Computed values

We ran r2SCAN meta-GGA on ytterbium rhodium arsenide (YbRh6As4) (P-6m2) and found that its interband ε2 (3 eV) is 14 and its interband ε2 (5 eV) is 8.4. When the Cr-Ag-Au compound CrAg3Au12 (P4/mmm) is calculated with r2SCAN meta-GGA, the mean Bader basin volume (Cr) is 11.3 Å³, the mean Bader basin volume (Ag) is 15.2 Å³ and the mean Bader basin volume (Au) is 18.4 Å³. When the 121Sb Mössbauer spectrum of Sr2MnPt4Sb3 (P-4m2) is calculated with r2SCAN meta-GGA, the mean isomer shift against InSb is 1.78 mm/s. We ran r2SCAN meta-GGA on LaNiRhGaSb (P4/nmm) and found that its reflectance (450 nm) is 44 %, its reflectance (550 nm) is 47 %, its reflectance (633 nm) is 49 % and its reflectance (650 nm) is 49 %. When yttrium rhodium silicide (YRhSi) (P21/c) is calculated with r2SCAN meta-GGA, the colour CIELAB (L*) is 74, the colour CIELAB (a*) is 1, the colour CIELAB (b*) is -1 and the colour CIELAB (C*) is 2. We ran r2SCAN+rVV10 on barium arsenide (Ba3As14) (P21/c) and found that its hole mass (at 15° from the normal to the bc plane) is 0.68 m_e, its hole mass (at 15° from c) is 1.7 m_e and its hole mass (along b) is 6.0 m_e. When the Ti-Fe-Al compound Ti2FeAl3 (P63/mmc) is calculated with r2SCAN meta-GGA, the resistivity times mean free path along worst axis is 34.7 ×10⁻¹⁶ Ω m². When C13H15CuN3O5 (Pc) is calculated with r2SCAN+rVV10, the electron density of states mass is 15 m_e, the effective density of conduction states at 300 K is 1.5e+21 per cm³, the distance to the next conduction band of its spin is 0.56 eV, the hole density of states mass is 13 m_e, the effective density of valence states at 300 K is 1.2e+21 per cm³ and the distance to the next valence band of its spin is 0.29 eV. We ran r2SCAN meta-GGA on cesium potassium iridium oxide (CsK2IrO4) (I4/mmm) and found that its electrons per atom (filled shells, Cs 5p) is 5.9, its band centre from the valence band top (filled shells, Cs 5p) is -7.98 eV, its electrons per atom (filled shells, K 3p) is 6.0, its band centre from the valence band top (filled shells, K 3p) is -13.50 eV, its electrons per atom (filled shells, Ir 5d) is 6.4 and its band centre from the valence band top (filled shells, Ir 5d) is -4.15 eV. We ran r2SCAN+rVV10 on K3InSb2 (Ibam) and found that its mean Bader basin volume (K) is 26.2 Å³, its mean Bader basin volume (In) is 25.9 Å³ and its mean Bader basin volume (Sb) is 63.1 Å³. When Sr2Pd3Sn4Bi (P-4m2) is calculated with r2SCAN meta-GGA, the interband ε2 (0.5 eV) is 72, the interband ε2 (0.75 eV) is 52, the interband ε2 (1 eV) is 38, the interband ε2 (1.25 eV) is 25, the interband ε2 (1.5 eV) is 23 and the interband ε2 (2 eV) is 14. We ran r2SCAN+U on RbVF4·2H2O (C2/c) and found that its magnetisation is 0.17 T. When Zr2NiZn3 (P63/mmc) is calculated with r2SCAN meta-GGA, the states at the Fermi level per eV per atom of its element (Zr 4d) is 1.36, the states at the Fermi level per eV per atom of its element (Ni 3d) is 0.79 and the states at the Fermi level per eV per atom of its element (Zn 3d) is 0.018. When Co4Zn3 (I4/mmm) is calculated with r2SCAN meta-GGA, the wavelength (dip in reflectance) is 400 nm and the reflectance (dip in reflectance) is 50 %. When gold tantalum telluride (Au3TaTe4) (P-43m) is calculated with r2SCAN+rVV10, the distance to the next valence band is 0.00 eV. We ran r2SCAN+rVV10 shifted to the HSE06 gap on AgBr4Cl (P-1) and found that its calculated onset above band gap is 0.14 eV, its onset of direct absorption at 10 per μm is 2.65 eV, its direct absorption at 589 nm is 0.00 per μm and its efficiency of an ideal solar cell 0.5 μm thick by direct absorption is 13.4 %. We ran r2SCAN meta-GGA on calcium magnesium iridium oxide (Ca2MgIrO6) (C2/m) and found that its net moment is 0.0 μB per atom. When I6O18Rb2Rh (R-3) is calculated with r2SCAN meta-GGA, the field gradient Vzz (I) is -54.4 ×10²¹ V/m², the field gradient's asymmetry (I) is 0.30, the quadrupole coupling size (I) is 906 MHz and the highest NQR line (I) is 267 MHz. When strontium palladium oxide (Sr3Pd2O5) (Immm) is calculated with r2SCAN meta-GGA, the volume is 15 Å³ per atom. We ran r2SCAN meta-GGA on the Ti-Nb-Cu compound Ti2NbCu (P4/mmm) and found that its colour CIELAB (L*) is 81, its colour CIELAB (a*) is 0.00, its colour CIELAB (b*) is 4 and its colour CIELAB (C*) is 4. When cesium strontium magnesium fluoride (Cs2SrMgF6) (P4/mmm) is calculated with r2SCAN shifted to the HSE06 gap, the refractive index at 589 nm (across c) is 1.51 and the refractive index at 589 nm (along c) is 1.50. We ran r2SCAN meta-GGA on the Co-In-Ga compound CoInGa2 (Cmcm) and found that its mean Bader charge (Co) is -0.56 e, its mean Bader charge (In) is 0.43 e and its mean Bader charge (Ga) is 0.07 e. When BaInTeO6 (P312) is calculated with r2SCAN meta-GGA, the energy of formation is -1.7 eV per atom. When the Fe-Ir compound Fe13Ir3 (Amm2) is calculated with r2SCAN meta-GGA, the electrons per atom (filled shells, Fe 3d) is 6.7, the band centre from the Fermi level (filled shells, Fe 3d) is -2.63 eV, the electrons per atom (filled shells, Ir 5d) is 8.0 and the band centre from the Fermi level (filled shells, Ir 5d) is -3.49 eV. We ran r2SCAN shifted to the HSE06 gap on ordered Ba0.5Ca0.5F2 (I41/amd) and found that its onset of direct absorption at 1 per μm is 9.04 eV, its calculated onset above band gap is 0.30 eV, its onset of direct absorption at 10 per μm is 9.58 eV, its direct absorption at 589 nm is 0.00 per μm and its efficiency of an ideal solar cell 0.5 μm thick by direct absorption is 0.0 %. When C6H8N4S (C2/c) is calculated with r2SCAN+rVV10, the electrons per atom (filled shells, C 2p) is 2.6, the band centre from the valence band top (filled shells, C 2p) is -5.62 eV, the electrons per atom (filled shells, H 1s) is 0.6, the band centre from the valence band top (filled shells, H 1s) is -6.95 eV, the electrons per atom (filled shells, N 2p) is 3.7 and the band centre from the valence band top (filled shells, N 2p) is -5.49 eV. When the Mg-Nb-Os-Ga compound MgNbOsGa (F-43m) is calculated with r2SCAN meta-GGA, the mean Bader basin volume (Mg) is 5.1 Å³, the mean Bader basin volume (Nb) is 15.6 Å³, the mean Bader basin volume (Os) is 25.1 Å³ and the mean Bader basin volume (Ga) is 15.8 Å³. When Pd4Pt5Al4 (I4/m) is calculated with r2SCAN meta-GGA, the reflectance (450 nm) is 54 %, the reflectance (550 nm) is 59 %, the reflectance (633 nm) is 62 % and the reflectance (650 nm) is 63 %. When sodium gallium chromium sulfide (Na3GaCr2S6) (C2/m) is calculated with r2SCAN meta-GGA, the energy of formation is -1.2 eV per atom. We ran r2SCAN meta-GGA on the Mn-Cu-Au compound MnCu3Au2 (Fddd) and found that its largest spin moment within a sphere is 4.10 μB. We ran r2SCAN meta-GGA on iron silicide (Fe5Si) (P-3m1) and found that its width of hyperbolic range is 0.00 eV and its mean interband ε2 from 800 to 2500 nm is 35. When SrGeOS2 (P212121) is calculated with r2SCAN meta-GGA, the hole mass (along a) is 1.6 m_e, the hole mass (along c) is 4.4 m_e and the hole mass (along b) is 5.5 m_e.